With DD-PBE0, we obtain for non-crystalline In-Al-Zn oxide with In, Al and Zn in a 1:1:1 molar ratio (remark: a learned potential made the glass; not checked against measurements; larger cells give narrower gaps) a calculated bandgap with tail states included of 4.04 eV.
Calculations on the point defect Ta(Si) in 4H-SiC (space group P6_3mc) (Si(k) site, total magnetization 1 μ_B (q = 0) and 2 μ_B (q = -1)) with HISS (remark: such values missed their lab check) yield a Franck-Condon photoionization energy for electron release from charge -1 of 0.57 eV and a photon energy of vertical emission on hole capture at charge -1, if radiative of 3.11 eV.
With r2SCAN, we obtain for the bcc Mo Σ3 (112)[1-10] coherent twin boundary with Cl at the boundary (dopant on Mo site, 2.74 dopant atoms/nm²) a min. Cl-Mo interatomic distance, d_min of 2.44 Å, a chlorine solute charge by Bader partitioning of -0.80 e and an extra boundary-normal displacement of the grains compared with the clean boundary (positive = expansion) of 0.00 Å.
Calculations on bond scission in a free SiF3(NH3) molecule to form SiF3 and NH3 with PBE0-D3(BJ)//ωB97X-D3(BJ) (remark: not checked against measurements) yield a BDE at 0 K of 0.50 eV.
With r²SCAN+rVV10, we obtain for the 180° wall between polar domains on the (31-40) plane of wurtzite ZnS (IDB* wall with one kink per 3.5 unit cells, moving by kink propagation, +4% biaxial strain in the basal plane) (remark: not checked against measurements; small changes of the gap are unreliable) a calculated energy band gap (of a single domain, on the supercell's k-mesh) of 2.5 eV, a calculated energy band gap (with the walls, on the supercell's k-mesh) of 2.5 eV, a valence band maximum relative to that of a single domain of 0.02 eV and a ΔE_CBM (vs. single domain) of 0.01 eV.
Calculations on one Cr atom on free-standing monolayer h-BN with a 21.8° tilt boundary of pentagons and heptagons, with B-B bonds (at the transition state for passing through) with r²SCAN+rVV10 yield a Δz from the sheet mid-plane (positive upward) of -0.10 Å, a Bader partial charge of chromium of 0.95 e, a μ_Cr (Hirshfeld) of 1.99 Bohr magnetons, a total magnetisation of 2 Bohr magnetons, a shortest chromium–nitrogen distance of 1.85 Å and a shortest chromium–boron distance of 1.87 Å.
Calculations on the reaction NH2* → NH* + H* (decomposition of an adsorbed fragment; the group's H moves to a surface N atom that is three or more bonds from its site, and its N atom bonds to a surface Ga atom that is two bonds from its site) at two bonded surface atoms (Ga-NH2 and N-H) on otherwise clean (11-20)-oriented GaN surface (1.14 nm² supercell) with r²SCAN+rVV10 (remark: not checked against measurements) yield a reaction energy (negative = exothermic) of 1.66 eV and a ΔE_rxn, product at the best site found of 1.48 eV.
Calculations on an O atom (bonded to 3 In; 2.94 Å from the defect) at interstitial H (charge -1; as H on metal; nearest metals In at 1.7 Å, In at 2.0 Å, In at 3.0 Å, In at 3.1 Å and In at 3.1 Å) in amorphous-phase In2O3 with r2SCAN (remark: such values missed their lab check; a learned potential made the glass; usually not the lowest form at this charge; includes a lasting rearrangement of the glass) yield a ¹⁷O quadrupole coupling constant (C_Q) of 5.62 MHz and a η (EFG) of 0.47.
With LAK + Boltzmann transport with a constant mean free path, we obtain for Mg (space group Im-3m) (r2SCAN structure) (remark: the same calculation in r2SCAN missed its lab check; the lattice has imaginary phonons at 295 K in one or more functionals) a normal Hall coefficient at 295 K (low field, negative for n-type conduction) of -0.559 ×10⁻¹⁰ m³/C.
With ωB97X-D3(BJ), we obtain for gaseous FeCl⁺ (quintet, cation of: iron monochloride) a Fe–Cl separation of 2.049 Å.
Calculations on gaseous Hacac (name: acetylacetone (enol)) with r²SCAN-D4//ωB97X-D3(BJ) (remark: not checked against measurements; more diffuse functions might bind the anion more; the ion is at best metastable) yield a vertical photodetachment energy of the anion of 0.11 eV.
Calculations on the SiH3Cl* → SiH3* + Cl* step on ruthenium/silicon-terminated CsCl-type RuSi(110) with harmonic transition-state theory on optB88-vdW//rev-vdW-DF2 (remark: the same calculation in rev-vdW-DF2 missed its lab check on barriers; the saddle has no imaginary mode on a rigid slab; it probably has a faster way to split) yield a log10 of the forward rate constant in s⁻¹ at 200 °C of 4.3, a log10 of the forward rate constant in s⁻¹ at 300 °C of 5.8, a log10 of the forward rate constant in s⁻¹ at 400 °C of 6.9, a 300 °C reverse rate constant per site at unit coverages, log10(k/s⁻¹) of 8.1 and a log10 of the reactive uptake coefficient per gas-surface collision at T = 300 °C of 0.0.
With r²SCAN+rVV10//rev-vdW-DF2, we obtain for the reaction HCOOH* → HCOO* + H* on Ru(0001) precovered with 1.3 (EtCp) per nm² (1.59 nm² cell) (remark: the same calculation in rev-vdW-DF2 missed its lab check on clean surfaces' barriers; the clean surface's cell may differ in width) a transition-state destabilization relative to the clean surface, both energies referenced to the gas (positive = less stable) of -0.08 eV.
With PBE0-D3(BJ)//ωB97X-D3(BJ), we obtain for gaseous RuO2F2⁻ (doublet, anion of: difluorodioxoruthenium) a quartet–doublet electronic energy gap (E_Q − E_D) of 0.27 eV.
With r²SCAN+rVV10, we obtain for the reaction Cl(g) → Cl(surface) on initially bare Si(100), with buckled dimers (p(2×2)), after adsorbing 10.2 Cl per nm² (1.18 nm² cell) (remark: this method missed its lab check on metals; a rebuilt layer, which a real surface needn't reach) an average reaction energy from zero to this coverage of -3.69 eV.
Calculations on the gas-phase dissociation SiH3(nPr) → SiH2(nPr) + H with PBE0-D3(BJ)//ωB97X-D3(BJ) (remark: not checked against measurements) yield a BDE at 0 K of 3.72 eV.